Q: What does GGA-PBEsol give for the Co2Rh(102) surface in Pnma?
A: The work function φ is 4.95 eV.

Q: What does r²SCAN give for the MnCoAl2(111) surface in I4/mmm?
A: The work function φ is 4.25 eV.